DFT results

At the rev-vdW-DF2 level, Ni3Ru3Ge2Si2 [No. 8] shows a density of states within about 0.2 eV of the Fermi level of 0.706 states/eV per atom.
At the r2SCAN meta-GGA level, Ga4Pd4La3 [No. 71] shows a density of 7.849 g/cm³, a mean distance to the nearest neighbour of 2.724 Å, a lattice constant a of 4.160 Å, a lattice constant b of 4.426 Å, a lattice constant c of 25.77 Å and a mean distance from the Ga site to its first shell of neighbours of 2.540 Å.